NaSSe$_{2}$Tl (Cm) by PBEsol (remark: doubtful) -> mean electronic dielectric constant ε$_{∞}$ 11.82, polarization-averaged long-wavelength refractive index 3.438
AgCs$_{2}$NbSe$_{4}$ (Fddd) by PBEsol -> mean electronic dielectric constant ε$_{∞}$ 4.792, polarization-averaged long-wavelength refractive index 2.189